DFT results

Within LAK ΔSCF on r2SCAN geometries, an In atom (neighbours O at 2.07, 2.08, 2.12, 2.19 and 2.28 Å; nearest metal In at 3.18 Å; 2.79 Å from the defect) at interstitial H (charge +1; as a hydroxyl; nearest metals In at 2.4 Å, In at 2.6 Å, Zn at 2.8 Å, In at 2.8 Å and In at 2.8 Å) in amorphous In-Zn oxide (In:Zn = 5:1) (remark: not checked against measurements; a learned potential made the glass; without the cell's charged background, about 0.2 eV higher per unit of positive charge) is found to have a ΔEB(In 3d) with respect to the pristine-film In average of 0.35 eV.
Within r2SCAN ΔSCF, an In atom (with a share of the trapped electrons; neighbours O at 2.11, 2.12 and 2.12 Å; nearest metal In at 2.70 Å; 3.25 Å from the defect) at interstitial H (charge -1; as a hydroxyl; nearest metals Ga at 2.4 Å, Ga at 2.5 Å, In at 2.6 Å, Ga at 2.8 Å and In at 3.2 Å) in amorphous InGaZnO_x (In/Ga/Zn molar ratio 2/3/1) (remark: not checked against measurements; a learned potential made the glass; the structure isn't a minimum in HSE06; metals trap two of the electrons, and in HSE06 such forms are almost never as stable as charge +1; without the cell's charged background, about 0.2 eV higher per unit of positive charge) is found to have a ΔEB(In 3d) with respect to the pristine-film In average of -0.29 eV.
Within r2SCAN ΔSCF, an In atom (neighbours O at 2.08, 2.15, 2.19, 2.25 and 2.61 Å; H at 1.82 Å; nearest metal In at 3.04 Å; 1.82 Å from the defect) at interstitial H (charge -1; as H on metal; nearest metals In at 1.8 Å, In at 1.9 Å, Zn at 2.6 Å, In at 3.2 Å and Zn at 3.5 Å) in a-In-Zn-O (cation ratio In:Zn = 2:1) (remark: not checked against measurements; a learned potential made the glass; usually not the lowest form at this charge; without the cell's charged background, about 0.2 eV higher per unit of positive charge) is found to have a ΔEB(In 3d) with respect to the pristine-film In average of 0.06 eV.
An In atom (with a share of the trapped electrons; neighbours O at 2.09, 2.23, 2.31 and 2.42 Å; nearest metal Zn at 2.79 Å; 1.69 Å from the defect) at an O vacancy with one H 2.7 Å away (charge -1; as H on metal; the missing O was bonded to 2 In and 1 Zn; the metals nearest to the vacant site are Zn at 1.7 Å, In at 1.7 Å, In at 2.3 Å, Zn at 3.2 Å and In at 3.3 Å) in low-density amorphous structure of InGaZnO4 at 5.53 grams per cubic centimetre was studied in r2SCAN ΔSCF (remark: not checked against measurements; a learned potential made the glass; metals trap two of the electrons, and in HSE06 such forms are almost never as stable as charge +1; without the cell's charged background, about 0.2 eV higher per unit of positive charge), where its ΔEB(In 3d) with respect to the pristine-film In average equals -0.54 eV.
In on Ga's site next to Mg on Ga's site in wurtzite GaN (P63mc) (charge -1, atom: In with 4 N at 2.08 to 2.13 Å, part of the defect) was studied in PBEsol ΔSCF on r2SCAN geometries (remark: such values missed their lab check, which had only other elements), where its In 3d binding energy minus that of indium substituting for gallium in charge state 0 equals -0.46 eV.
Within r2SCAN ΔSCF, an In atom (neighbours O at 2.08, 2.12, 2.14 and 2.18 Å; H at 1.87 Å; nearest metal In at 3.10 Å; 1.87 Å from the defect) at an O vacancy holding two H (charge +2; as one H on metal and a hydroxyl; the missing O was bonded to 2 In and 2 Zn; nearest metals In at 2.1 Å, Zn at 2.1 Å, Zn at 2.4 Å, In at 2.8 Å and Zn at 3.0 Å) in a-In-Zn-O (cation ratio In:Zn = 1:2) (remark: not checked against measurements; a learned potential made the glass; without the cell's charged background, about 0.2 eV higher per unit of positive charge) is found to have a ΔEB(In 3d) with respect to the pristine-film In average of 0.00 eV.
Within HSE06 ΔSCF on r2SCAN geometries, an In atom (with a share of the trapped electrons; neighbours O at 2.05, 2.12 and 2.18 Å; nearest metal In at 2.81 Å; 3.8 Å from the defect) at interstitial H (charge -1; as a hydroxyl; nearest metals In at 2.6 Å, In at 2.6 Å, In at 2.7 Å, Ga at 3.1 Å and In at 3.1 Å) in amorphous InGaZnO_x (In/Ga/Zn molar ratio 4/1/1) (remark: not checked against measurements; a learned potential made the glass; metals trap two of the electrons, and in HSE06 such forms are almost never as stable as charge +1; includes a lasting rearrangement of the glass; without the cell's charged background, about 0.2 eV higher per unit of positive charge) is found to have a ΔEB(In 3d) with respect to the pristine-film In average of 0.06 eV.
Within r2SCAN ΔSCF on HSE06 geometries, an In atom (bonded to 3 O at 2.08 to 2.16 Å and 1 N at 2.16 Å; bonded to the added N; 6.0 Å into the amorphous InGa3Zn2O8 from the other interface) at an O vacancy with added N (charge -1; 6.2 Å into the amorphous InGa3Zn2O8 from the interface) in a stack of HfO2 on InGa3Zn2O8 (both amorphous) (remark: atoms' shifts narrowly missed their lab check; one small model of the interface; includes a wider rearrangement of the stack) is found to have an In 3d core-level shift (CLS) referenced to the same atom in the defect-free cell of -0.28 eV.
Within HSE06 ΔSCF, an In atom (bonded to 5 O at 2.07 to 2.37 Å and 1 N at 2.29 Å; bonded to the added N; 0.5 Å into the amorphous Al2O3 from the interface) at an O vacancy with added N (charge +5; 1.8 Å into the amorphous Al2O3 from the interface) in a stack of amorphous Al2O3 on amorphous InGaZnO4 (remark: atoms' shifts narrowly missed their lab check; one small model of the interface; includes a wider rearrangement of the stack; an unsure alignment; atoms move off their sites) is found to have an In 3d core-level shift (CLS) referenced to the same atom in the defect-free cell of 1.29 eV.
Within HSE06 ΔSCF, an In atom (bonded to 4 O at 2.10 to 2.12 Å and 1 N at 2.13 Å; bonded to the added N; 0.1 Å into the amorphous InGaZnO4 from the interface) at an O vacancy with added N (charge -1; 1.7 Å into the amorphous SiO2 from the interface) in a stack of atomistic model 2 of the all-amorphous SiO2-on-InGaZnO4 stack (remark: atoms' shifts narrowly missed their lab check; one small model of the interface) is found to have an EB − ⟨EB⟩ for In 3d (average taken inside the amorphous InGaZnO4 without the defect) of -0.23 eV.
An In atom (with a share of the trapped electrons; neighbours O at 2.14, 2.22, 2.24, 2.24 and 2.26 Å; nearest metal Ga at 3.15 Å; 1.98 Å from the defect) at an O vacancy (charge 0; the missing O was bonded to 3 In and 1 Ga; nearest metals Ga at 1.6 Å, In at 2.0 Å, In at 2.3 Å, In at 2.7 Å and Ga at 3.4 Å) in a-In-Ga-O (cation ratio In:Ga = 3:1) was studied in LAK ΔSCF on r2SCAN geometries (remark: not checked against measurements; a learned potential made the glass; it may ionize in a larger cell), where its ΔEB(In 3d) with respect to the pristine-film In average equals -0.27 eV.
A metal with a share of the trapped electrons at an O vacancy (charge 0) in amorphous InGaZnO_x (In/Ga/Zn molar ratio 2/1/1) was studied in HSE06 ΔSCF on r2SCAN geometries (remark: not checked against measurements; a learned potential made the glass; some sites may ionize in a larger cell; some sites include a lasting rearrangement of the glass), where its mean shift in In 3d core-electron binding energy (ΔCEBE) across the 10 sites whose first coordination shell is 5 O, measured from the In average in the defect-free film equals -0.47 eV.